PW91 gives AlB2-type zirconium boride in P6/mmm a DOS within ~0.2 eV of E_F of 0.101 states/eV per atom.
PET-OMat-S (machine-learned potential) gives tetragonal Al3NiPtRh in P4mm (remark: without LO-TO splitting) a top zone-centre optical mode of 349 cm⁻¹.
HSE06@PBE predicts that rhombohedral SnSiO3 in R-3 has a calculated E_g of 2.41 eV.
WC gives hcp lanthanum metal (remark: doubtful) a Fermi-surface average of v_F of 2.917 10⁵ m/s.